Computed values

Calculations on GeTe in R3m (polar rhombohedral phase, resolved shear on (01$\bar{1}$$\bar{1}$) in [10$\bar{1}$1], other stresses zero) with DFT (PBEsol) yield a τ$_{true}$ at shear strain γ = 0.7% of 0.24 GPa and a τ$_{true}$ at shear strain γ = 1.4% of 0.35 GPa.
Calculations on H$_2$O on Ru(0001) with 1.3 dmpd nm⁻² preadsorbed (1.59 nm² cell, dmpd: 2,4-dimethylpentadienyl) with optB88-vdW//rev-vdW-DF2 (remark: the same calculation in rev-vdW-DF2 missed its lab check on clean surfaces; the clean surface's cell may differ in width) yield a ΔΔE_ads vs. clean surface (positive = weaker binding) of 0.08 eV.
With optB88-vdW//rev-vdW-DF2, we obtain for the reaction Ru(tmm)(CO)3(g) + AlH(CH3)2(g) → RuAl(s) + 2 CH3CCH(g) + 3 CO(g) + 5/2 H2(g) (tmm: trimethylenemethane) (remark: this method missed its lab check, putting depositions too far uphill) an electronic contribution to the reaction energy of 4.59 eV, a Gibbs reaction energy at 200 °C, all gases at 1 bar each of 0.51 eV, a Gibbs reaction energy at 300 °C, all gases at 1 bar each of -0.22 eV and a Gibbs reaction energy at 400 °C, all gases at 1 bar each of -0.95 eV.
Calculations on gaseous HfCl3(OMe) (name: trichloro(methoxo)hafnium) with binary-encounter-Bethe (BEB) theory on G0W0 levels//ωB97X-D3(BJ) (remark: not checked against measurements) yield an electron-impact ionization rate constant (Maxwellian EEDF, T$_e$ = 2 eV) of 2.9e-16 m³/s, an electron-impact ionization rate constant (Maxwellian EEDF, T$_e$ = 3 eV) of 3e-15 m³/s, an electron-impact ionization rate constant (Maxwellian EEDF, T$_e$ = 5 eV) of 2.3e-14 m³/s and an electron-impact ionization rate constant (Maxwellian EEDF, T$_e$ = 10 eV) of 1.3e-13 m³/s.
Calculations on C_P substitutional defect in the P core of a pure-edge Lomer dislocation in gallium phosphide GaP in F$\bar{4}$3m (Burgers vector 1/2⟨110⟩, line along ⟨110⟩, glide plane (001), core structure: 5/7 ring, one defect per 15.4 Å of line) with HSE06 on r2SCAN geometries (remark: the same calculation in r2SCAN missed its lab check in Si; includes the potential of a charged line, which depends on the cell; the crystal between the cell's cores is strongly sheared) yield a defect–dislocation interaction energy at defect charge q = -1, with attraction counted as positive of 1.32 eV.
With PBEsol + non-self-consistent spin-orbit coupling on rescaled r2SCAN geometries, we obtain for the Pt-Al compound Pt$_2$Al$_3$ in P$\bar{3}$m1 (remark: not checked against measurements) an area-normalized bulk ballistic conductance G$_{bal}$/A along [01$\bar{1}$$\bar{1}$] at 300 K of 0.427 ×10¹⁵ S/m².
Calculations on N2 adsorbed on bare TiN(111), ending in Ti (coverage 1.08 per nm², intact) with RPBE (remark: the same calculation in r2SCAN+rVV10 missed its lab check; the slab's magnetism is unchecked) yield an adsorption energy, defined as E(adsorbate/surface) − E(surface) − E(free adsorbate) of -2.33 eV.
Calculations on a defect pair of P at the Si position and Ti at the Si position (P$_\text{Si}$–Ti$_\text{Si}$) in 4H-SiC (4H polytype, charge +1, C1 symmetry, atom: the defect's P, with 4 C as neighbours) with PBEsol at r2SCAN's lattice yield an Einstein frequency along the stiffest axis (all other atoms fixed) of 524 cm-1.
Calculations on the gas-phase reaction LaCp2(SH) → LaCp2 + SH with a collision-limit estimate on CCSD(T)//PBE0-D3(BJ) (remark: not checked against measurements; a large T1 diagnostic) yield an upper-limit estimate of log10(k$_∞$ / s⁻¹) at T = 200 °C of -26.5, an upper-limit estimate of log10(k$_∞$ / s⁻¹) at T = 300 °C of -18.7 and an upper-limit estimate of log10(k$_∞$ / s⁻¹) at T = 400 °C of -13.3.
With ωB97M-V/SMD//B3LYP-D4, we obtain for the aqueous etch step in which water, assisted by NH$_3$, cleaves the Si-Si bond of the Si cluster model Si(SiH$_3$)$_3$-SiH$_3$ (3 extra explicit H2O, [etchant] = 1 M, associative pathway) (remark: this method missed its lab check) an electronic energy of the entrance-channel complex relative to the separated-reactant asymptote of -26.4 kJ/mol, an electronic energy ΔE of transition state 1 (hydrogen transfer and Si–O bond formation) referenced to the free reactants of 20.9 kJ/mol, an electronic energy change from the separated reactants to the first intermediate (adduct) of 13.4 kJ/mol, a ΔE‡_elec (separated reactants → TS2, Si–Si bond rupture) of 50.4 kJ/mol, an electronic energy of the second intermediate (bond cleaved, new group on the central atom) relative to the separated reactants of 41.1 kJ/mol and an electronic energy of TS3 (H transfer) relative to the separated reactants of 47.3 kJ/mol.
With HSE06 (partly with r2SCAN force constants) + T-matrix, we obtain for As at the Zn position (As$_\text{Zn}$) in zinc indium gallium oxide ZnInGaO$_4$ in R3m (ordered approximant, net defect charge +3 e) (remark: not checked against measurements; the defect's scattering is probably a little low; a charged defect's resonance can depend on the cell's size; the real, disordered material conducts heat much less well) a lowest phonon resonance frequency (sharp or broad resonance) in the scattering phase shifts of 2.3 THz.
With LAK on r2SCAN geometries, we obtain for an In atom (bonded to 5 O; 3.99 Å from the defect) at an O vacancy (charge 0; the missing O was bonded to 4 In; nearest metals In at 1.7 Å, In at 2.2 Å, In at 2.3 Å, In at 2.6 Å and In at 3.8 Å) in In$_2$O$_3$ in the amorphous phase (remark: such values missed their lab check, which had only other elements; a learned potential made the glass; it may ionize in a larger cell; includes a lasting rearrangement of the glass) a ¹¹⁵In C_Q of -174 MHz.
With DFT-LDA, we obtain for perovskite CaTiO$_3$ with 1 Mg and 2 Nb both substituting for Ti per 8 formula units (zero-stress geometry in P1, lowest-energy atomic arrangement found, axes chosen so that a$_{pc}$ ≤ b$_{pc}$ ≤ c$_{pc}$) (remark: the same calculation in PBEsol on the r2SCAN+rVV10 structure missed its lab check) an ε$_∞$ along a of 5.71, an ion-clamped dielectric constant along b of 5.74 and an ε$_∞$ along c of 5.63.
With rev-vdW-DF2, we obtain for ZrSSe on SnS$_2$ with the S plane at the interface (S-Zr-Se upward), sliding from AbC AcB to AbC BaC stacking (stacking listed bottom to top, anions in uppercase, layers strained to a common in-plane lattice constant) (remark: not checked against measurements) a lattice parameter a of 3.694 Å, a change in the electrostatic potential step (top vacuum minus bottom vacuum) of -54.3 mV and a switchable 2D polarization (half the absolute change in out-of-plane dipole moment per unit area) of 0.240 pC/m.
Calculations on a Ga atom (bonded to 4 O; 2.67 Å from the defect) at interstitial H (charge -1; as a hydroxyl; nearest metals Ga at 2.4 Å, Ga at 2.6 Å, Ga at 2.7 Å, Ga at 2.7 Å and Ga at 2.8 Å) in amorphous indium gallium oxide with an atomic In:Ga ratio of 1:5 with r2SCAN meta-GGA (remark: such values missed their lab check; a learned potential made the glass; metals trap two of the electrons, and in HSE06 such forms are almost never as stable as charge +1) yield a ⁷¹Ga quadrupolar coupling constant C_Q of -20.8 MHz and a quadrupolar asymmetry parameter η$_Q$ of 0.65.
Calculations on the reaction Hf(CH3O)(MeCp)* → Hf(CH3O)* + (MeCp)* on Hf/N-terminated HfN(100) with r2SCAN+rVV10//rev-vdW-DF2 (remark: the same calculation in rev-vdW-DF2 missed its lab check) yield a reaction barrier measured from the adsorbed reactant of 2.00 eV.
With DD-PBE0 on HSE06 geometries, we obtain for Cd at the Ga position (Cd$_\text{Ga}$) in hexagonal GaN (spin-1/2 center with charge 0, near-Cs symmetry) a summed spin population Σρ(Cd) of 0.04 electrons, a summed spin population Σρ(Ga) of -0.02 electrons and a summed spin population Σρ(N) of 0.98 electrons.
Calculations on a defect pair of Sc at the Hf position and Sn at the Hf position (Sc$_\text{Hf}$–Sn$_\text{Hf}$) in baddeleyite-type HfO$_2$ (charge 0, spin 1/2, about C1 symmetry, nucleus: Hf with 7 O at 2.03 to 2.21 Å, 2.14 Å from the atom with the most spin) with r2SCAN on HSE06 geometries (remark: the isotropic part lacks core polarization) yield an A$_{iso}$(¹⁷⁷Hf) of -17.7 MHz and an axial part (A∥ − A$_{iso}$)/2 of the ¹⁷⁷Hf hyperfine tensor of -0.66 MHz.
With r2SCAN+rVV10, we obtain for (Mg, W)-codoped GaN in the rocksalt structure (12.5% and 4.17% of cation sites, respectively) (fully relaxed Ga$_{40}$Mg$_6$W$_2$N$_{48}$ supercell, one special quasi-random structure) (remark: not checked against measurements) a unit-cell dimension a of 4.239 Å.
With HSE06-D3//r2SCAN+rVV10, we obtain for SiMe4 adsorbed on chlorinated rutile TiO2(110), with 2.6 terminal Cl and 2.6 bridging Cl per nm² (coverage 0.87 per nm², intact) (remark: not checked against measurements; depends on the slab's thickness; at best metastable, as a reacted form is lower in r2SCAN+rVV10) an adsorption energy, defined as E(adsorbate/surface) − E(surface) − E(free adsorbate) of -0.81 eV.
With PBEsol ΔSCF on r2SCAN+rVV10 geometries, we obtain for a B atom (in B2H5; bonded to 3 H and B, and to 3 Co of the surface) of the adsorbed product of the step B2H6 → H* + B2H5* (B2H6 dissociates at its B-H bond) on uncovered (0001) face of cobalt (adsorbed at an areal density of 1.19/nm²) (remark: not checked against measurements; the product may have lower forms) an E$_B$(B 1s) + Φ(adsorbate-free surface) − E$_B$(B 1s, B bonded to 4 H and B in B$_2$H$_6$ gas) of -2.11 eV.
With DD-RSH-CAM, we obtain for an Au interstitial (Au$_\text{i}$) in indium aluminum nitride InAl$_7$N$_8$ in Cm (alloy with ordered site occupancies) (remark: a lower state may be missing; spin-orbit coupling matters here, and is left out; less sure for a partly filled d or f shell; a charge may not be stable; this method missed its lab check) a charge-state transition level (4+/+) referenced to the VBM of 0.19 eV and a charge-state transition level (4+/+) under the CBM of 5.03 eV.
With optB88-vdW//rev-vdW-DF2, we obtain for ZrI$_4$(g) + 2 SiHCl$_3$(g) + 4 H$_2$(g) → ZrSi$_2$(s) + 6 HCl(g) + 4 HI(g) (remark: this method missed its lab check, putting depositions too far uphill) an electronic contribution to the reaction energy of 8.20 eV, a Gibbs reaction energy at 200 °C, all gases at 1 bar each of 6.09 eV, a Gibbs reaction energy at 300 °C, all gases at 1 bar each of 5.68 eV and a Gibbs reaction energy at 400 °C, all gases at 1 bar each of 5.27 eV.
Calculations on monoclinic HfO$_2$, space group P21/c, anion-doped with carbon (1.56% of anion sites) and containing 1.56% compensating oxygen vacancies (fully relaxed Hf$_{32}$CO$_{62}$ supercell) with HSE06 hybrid DFT (remark: not checked against measurements) yield a minimum pseudocubic lattice parameter of 5.134 Å, a middle pseudocubic lattice parameter of 5.177 Å and a longest edge of the pseudocubic cell of 5.312 Å.
Calculations on an F atom (bonded to Si of the surface) of reacted XeF2 (split into Xe (with no bond to the surface), F (on Ge and Si) and F (on Si)) on Si$_{0.5}$Ge$_{0.5}$(100)-2×1 with 1 ML of Cl (one on every dimer atom) (adsorbed at an areal density of 0.82/nm²) with r2SCAN+rVV10 (remark: one random arrangement of the alloy; other products may be lower) yield a d(F–Si_surf) of 1.65 Å and a perpendicular height above the outermost heavy atom of the adsorbate-free substrate of -0.8 Å.
Calculations on RhF6 adsorbed on Rh(111) precovered with 15.9 Zn per nm² (1.01 nm² cell) with r2SCAN+rVV10//rev-vdW-DF2 (remark: the same calculation in rev-vdW-DF2 missed its lab check on clean surfaces; it may split as it lands; the energy of spin polarization is rev-vdW-DF2's; the slab's lower magnetic state isn't used; it binds differently on the clean surface) yield a ΔΔE_ads vs. clean surface (positive = weaker binding) of -1.47 eV.
Calculations on an In atom (with a share of the trapped electrons; neighbours O at 2.17, 2.31 and 2.47 Å; nearest metal Ga at 2.87 Å; 1.45 Å from the defect) at an O vacancy with one H 2.0 Å away (charge -1; as H on metal; the missing O was bonded to 1 In and 2 Ga; the metals nearest to the vacant site are In at 1.5 Å, Ga at 2.0 Å, Ga at 2.6 Å, Zn at 3.3 Å and Ga at 3.4 Å) in amorphous In-Ga-Zn oxide (In:Ga:Zn = 2:3:1) with r2SCAN ΔSCF (remark: not checked against measurements; a learned potential made the glass; it may ionize in a larger cell; metals trap two of the electrons, and in HSE06 such forms are almost never as stable as charge +1; without the cell's charged background, about 0.2 eV higher per unit of positive charge) yield an In 3d core-level binding energy shift relative to the In average in the defect-free film of -0.74 eV.
Calculations on ZnO, layered hexagonal, buckling suppressed by constraint, Sc dopant on 8.33% and compensating V$_{cation}$ on 4.17% of cation sites (fully relaxed Zn$_{42}$Sc$_4$O$_{48}$ supercell, one special quasi-random structure) with r2SCAN+rVV10 yield an ECN of Zn of 4.3, a mean bond length at Zn sites of 2.018 Å, an ECN of Sc of 4.7, a mean bond length at Sc sites of 2.031 Å, an ECN of O of 4.2 and a mean bond length at O sites of 2.020 Å.
Calculations on Ir at the Si position (Ir$_\text{Si}$) in α-quartz SiO$_2$ (charge -1, spin 1, about C2 symmetry, nucleus: O with 2 Si at 1.59 to 1.61 Å, 4.35 Å from the atom with the most spin, mean of 2 alike) with HSE06 hybrid DFT yield a ¹⁷O HFC principal value A$_{ii}$ (lowest in magnitude) of -0.38 MHz, a ¹⁷O principal hyperfine coupling constant (middle by magnitude) of -0.45 MHz, a principal component of A(¹⁷O) with the largest absolute value of -0.93 MHz and a core-polarization contribution to the ¹⁷O isotropic hyperfine coupling constant of 0.06 MHz.
Calculations on the Rh(CH$_2$CHCH$_2$)(CO)$_2$* → Rh(CH$_2$CHCH)(CO)$_2$* + H* step on RhSi(011) with Si termination, MnP prototype, axes b < a < c, and 7.6 I per nm² preadsorbed (1.58 nm² surface supercell) with RPBE//rev-vdW-DF2 (remark: the layer rearranges into a higher form than its reference, and a lower one may exist; only an estimate, as no saddle converged; it binds differently on the clean surface) yield a transition-state energy relative to that on the clean surface, both referenced to the gas phase of 4.95 eV.
With r2SCAN meta-GGA, we obtain for an O atom (bonded to 2 In and 2 Zn; to 2 In, 1 Ga and 2 Zn without the defect; 3.25 Å from the defect) at interstitial H (charge +1; as a hydroxyl; nearest metals In at 2.5 Å, Zn at 2.5 Å, Zn at 2.8 Å, In at 2.9 Å and In at 3.0 Å) in amorphous 3:2:1 indium-gallium-zinc oxide (remark: such values missed their lab check; a learned potential made the glass) an oxygen-17 quadrupolar coupling C_Q of -1.17 MHz and a quadrupolar asymmetry parameter η$_Q$ of 0.85.
With DD-r2SCAN, we obtain for a defect pair of Al at the La position and N at the O position (Al$_\text{La}$–N$_\text{O}$) in A-La$_2$O$_3$ (most favourable atomic arrangement for each defect charge) (remark: not checked against measurements) a charge-state transition level (2+/-) referenced to the VBM of 2.70 eV, a d(E$_T$ − E$_V$)/dp, +2/-1 level of -3 meV/GPa and a pressure derivative of the (+2/-1) level depth below the conduction-band minimum of 6 meV/GPa.